Calculated properties

## plasma-free ALD of Rh metal on Rh(111) with [RhCl(CO)2]2 and (CH3)2NNH2, doses: 10 Pa for 2 s then 100 Pa for 10 s, with 5 s purges
a mean-field microkinetic model on optB88-vdW//rev-vdW-DF2 (worse than guessing on published processes) results
remark: this model missed its lab check; the model has no sink for the precursor's carbon, so any that stays limits growth; unlimited, CVD-like growth from an endless supply of gas, with solid C favoured
net Rh growth per cycle (300 °C): 7.8 atoms/nm²
net Rh growth per cycle (400 °C): 180 atoms/nm²